Calculated properties

Crystal	Symmetry	System	Method	Result
SnMg(100) slab	Pmmn, #59	t_film = 7.1 Å	LDA	mean nearest-neighbour distance 2.823 Å; film thickness (nucleus to nucleus) 6.119 Å; minimum atomic pair distance r_min 2.748 Å
MoWS2Se2	Cm, #8	two-dimensional structure, layer count 1	r2SCAN+D3(BJ)	mean nearest-neighbour distance 2.446 Å; vertical distance between the top and bottom atoms 3.361 Å; cell parameter a 3.234 Å; b-axis length 5.603 Å